Computed values

initially bare CoSi2(111), ending in a Si-Co-Si trilayer, after adsorbing 8.2 I per nm², reaction 1/2 I2(g) → I(surface), 1.10 nm² cell by rev-vdW-DF2//r2SCAN+rVV10 (remark: not checked against measurements) => average ΔE of reaction over the coverage range from zero to the present coverage -1.20 eV, mean reaction energy between 3.6 nm⁻² and this coverage -1.00 eV
α-quartz SiO2(10-10) with 7.6 vicinal silanols per nm², after replacing 5.3 OH per nm² by F, reaction OH(surface) + 1/2 F2(g) → F(surface) + 1/2 O2(g) + 1/2 H2(g), 1.31 nm² supercell by rev-vdW-DF2//r2SCAN+rVV10 (remark: not checked against measurements) => average ΔE of reaction over the coverage range from zero to the present coverage -0.47 eV
diamond(100)-(2×1), with one H on each dimer atom, after adsorbing 7.9 O per nm², reaction 1/2 O2(g) → O(surface), 1.01 nm² supercell by rev-vdW-DF2//r2SCAN+rVV10 (remark: r2SCAN+rVV10 missed its lab check on metals) => average ΔE of reaction over the coverage range from zero to the present coverage -1.85 eV, mean reaction energy between 2.0 nm⁻² and this coverage -1.89 eV
O-covered Au(111) at a coverage of 13.7 O atoms/nm², starting from the clean surface, reaction H2O(g) → O(surface) + H2(g), 0.87 nm² supercell by r2SCAN+rVV10 (remark: this method missed its lab check; a rebuilt layer, which a real surface needn't reach) => average ΔE of reaction over the coverage range from zero to the present coverage 2.35 eV
(110) face of hydroxylated rutile SnO$_2$ (terminal OH: 4.7 nm⁻², bridging OH: 4.7 nm⁻²) with 4.7 OH nm⁻² replaced by Br, reaction OH(surface) + HBr(g) → Br(surface) + H2O(g), 1.29 nm² supercell by RPBE//r2SCAN+rVV10 (remark: not checked against measurements; sensitive to the slab's thickness) => average ΔE of reaction over the coverage range from zero to the present coverage -0.15 eV, mean reaction energy between 2.3 nm⁻² and this coverage 0.02 eV
clean AlN(10$\bar{1}$0) surface after uptake of 13.0 Cl atoms/nm², reaction HCl(g) → Cl(surface) + 1/2 H2(g), 0.93 nm² supercell by rev-vdW-DF2//r2SCAN+rVV10 (remark: not checked against measurements; a rebuilt layer, which a real surface needn't reach) => average ΔE of reaction over the coverage range from zero to the present coverage -0.42 eV
I-covered Rh(100) at a coverage of 7.0 I atoms/nm², starting from the clean surface, reaction 1/2 I2(g) → I(surface), 1.15 nm² supercell by rev-vdW-DF2//r2SCAN+rVV10 (remark: r2SCAN+rVV10 missed its lab check; r2SCAN+rVV10's magnetism here may be an artefact) => average ΔE of reaction over the coverage range from zero to the present coverage -2.08 eV, mean reaction energy between 3.5 nm⁻² and this coverage -1.51 eV
4H-SiC(000$\bar{1}$):H (1 ML H on the top C layer) after substitution of 1.0 H nm⁻² by F, reaction H(surface) + 1/2 F2(g) → F(surface) + 1/2 H2(g), 0.98 nm² supercell by RPBE//r2SCAN+rVV10 (remark: r2SCAN+rVV10 missed its lab check on metals; on the hexagonally stacked one of this polytype's two terraces) => average ΔE of reaction over the coverage range from zero to the present coverage -1.26 eV
Br-covered Pd(111) at a coverage of 5.1 Br atoms/nm², starting from the clean surface, reaction 1/2 Br2(g) → Br(surface), 0.79 nm² supercell by r2SCAN+rVV10 (remark: this method missed its lab check; its electronic state is in doubt; r2SCAN+rVV10's magnetism here may be an artefact) => average ΔE of reaction over the coverage range from zero to the present coverage -2.08 eV, mean reaction energy between 3.8 nm⁻² and this coverage -1.95 eV
Cl-covered Ru(10$\bar{1}$0) at a coverage of 6.5 Cl atoms/nm², starting from the clean surface, reaction 1/2 Cl2(g) → Cl(surface), 0.92 nm² supercell by r2SCAN+rVV10 (remark: this method missed its lab check; r2SCAN+rVV10's magnetism here may be an artefact) => average ΔE of reaction over the coverage range from zero to the present coverage -2.68 eV, mean reaction energy between 4.4 nm⁻² and this coverage -2.35 eV
Si(100)-(2×1), with one Br on each dimer atom, after replacing 6.8 Br per nm² by F, reaction Br(surface) + HF(g) → F(surface) + HBr(g), 1.18 nm² cell by rev-vdW-DF2//r2SCAN+rVV10 (remark: r2SCAN+rVV10 missed its lab check on metals) => average ΔE of reaction over the coverage range from zero to the present coverage -0.09 eV, mean reaction energy between 5.1 nm⁻² and this coverage -0.06 eV
rearranged form of bare C54-TiSi2(001), after adsorbing 0.6 N per nm², reaction N(g) → N(surface), 1.57 nm² cell by rev-vdW-DF2//r2SCAN+rVV10 (remark: not checked against measurements; a rebuilt layer, which a real surface needn't reach) => average ΔE of reaction over the coverage range from zero to the present coverage -6.64 eV